Computed values

OsO4 (I-42m) by r2SCAN with spin–orbit coupling => spin-orbit-induced spin splitting in the valence band 6 meV, valence-band spin-splitting coefficient α 0.07 eV Å, spin splitting of the conduction band 0.00 meV
Sr$_2$Rh$_3$CuBi$_4$ (P$\bar{4}$m2) by r2SCAN+rVV10 => Sr-site V$_{zz}$ -1.26 ×10²¹ V/m², η$_Q$(Sr) 0.64, Sr quadrupolar coupling constant C$_Q$ (absolute value) 9.32 MHz, maximum strontium nuclear quadrupole resonance (NQR) frequency 1.50 MHz, Cu-site V$_{zz}$ 0.51 ×10²¹ V/m², η$_Q$(Cu) 0.00
BaSr$_2$PbO$_5$ (Immm) by r2SCAN with spin–orbit coupling => spin-orbit-induced spin splitting in the valence band 0.00 meV, valence-band spin-splitting coefficient α 0.00 eV Å, spin splitting of the conduction band 0.00 meV, spin-splitting parameter α of the conduction band 0.00 eV Å
LaRu$_2$Sb$_2$ (I4/mmm) by r²SCAN => real permittivity ε′ at 633 nm 4.5, imaginary part of the relative permittivity at 633 nm 18